Simulation summary

With BEEF-vdW, we obtain for W8Cr (I4/mmm) a near-Fermi-level density of states (DOS, window half-width ≈ 0.4 eV) of 0.555 states/eV per atom.